First-principles data

nickel digermanide (Cmce, orthorhombic), S interstitial defect (S_{i}) by r²SCAN -> binding energy of one added S atom -2.35 eV, volume that one added S atom takes up 25.3 Å³, change of the cell's net moment with one S atom added 0.00 μB
Hf4GaC2 (Cmcm, orthorhombic), S interstitial defect (S_{i}) by r²SCAN -> binding energy of one added S atom -0.99 eV, volume that one added S atom takes up 15.2 Å³, change of the cell's net moment with one S atom added 0.00 μB
TaW (Cmmm, orthorhombic), S interstitial defect (S_{i}) by r²SCAN -> binding energy of one added S atom -1.57 eV, volume that one added S atom takes up 18.7 Å³, change of the cell's net moment with one S atom added 0.00 μB